DFT-r2SCAN predicts that Ti4Zn2O (Fd-3m) has a Ti 3d contribution to N(EF) in states per eV per Ti atom of 0.78, a Zn 3d contribution to N(EF) in states per eV per Zn atom of 0.018 and an O 2p contribution to N(EF) in states per eV per O atom of 0.040.

DFT-r2SCAN predicts that monoclinic BaIn3Ge2 (C2/m, monoclinic) has a Ba 5d contribution to N(EF) in states per eV per Ba atom of 0.24, an In 5s contribution to N(EF) in states per eV per In atom of 0.074, an In 5p contribution to N(EF) in states per eV per In atom of 0.18, a Ge 4s contribution to N(EF) in states per eV per Ge atom of 0.037 and a Ge 4p contribution to N(EF) in states per eV per Ge atom of 0.26.

DFT-r2SCAN predicts that monoclinic LaZn3Si2 (C2/m, monoclinic) has a La 5d contribution to N(EF) in states per eV per La atom of 0.57, a La 4f contribution to N(EF) in states per eV per La atom of 0.16, a Zn 3d contribution to N(EF) in states per eV per Zn atom of 0.009 and a Si 3p contribution to N(EF) in states per eV per Si atom of 0.17.

DFT-r2SCAN gives monoclinic Pd6AuZn (C2/m, monoclinic) a Pd 4d contribution to N(EF) in states per eV per Pd atom of 1.11, an Au 5d contribution to N(EF) in states per eV per Au atom of 0.26 and a Zn 3d contribution to N(EF) in states per eV per Zn atom of 0.006.